PBEsol predicts that LaZnC [No. 12] has an electrical resistivity due to phonon scattering at 300 K along the least resistive direction of 54.97 μΩ cm, a ratio of the largest to the smallest principal resistivity of 2.11, an electron-phonon resistivity at 77 K in the Ziman approximation of 11.71 μΩ cm, a phonon-limited temperature coefficient of resistivity α (300 K) of 0.369 % per K, a Drude relaxation time at 300 K of 5.8 fs and a ħω_p (PBEsol) of 3.54 eV.
PBEsol predicts that Fe6Ga2B [No. 189] has an electrical resistivity due to phonon scattering at 300 K along the least resistive direction of 14.59 μΩ cm, an average current spin polarisation with electron–phonon scattering alone of 89 %, an absolute value of the average spin polarisation of the phonon-limited current of 89 % and a maximum spin polarization of the phonon-limited current over all directions of 92 %.
PBEsol gives Nb5Se4 [I4/m] an electrical resistivity due to phonon scattering at 300 K along the least resistive direction of 65.59 μΩ cm, a ratio of the largest to the smallest principal resistivity of 1.36, an electron-phonon resistivity at 77 K in the Ziman approximation of 13.22 μΩ cm, a phonon-limited temperature coefficient of resistivity α (300 K) of 0.360 % per K, a Drude relaxation time at 300 K of 7.1 fs and a ħω_p (PBEsol) of 2.93 eV.
r²SCAN predicts that Rb3Cd7 [No. 65] has an electrical resistivity due to phonon scattering at 300 K along the least resistive direction of 90.33 μΩ cm.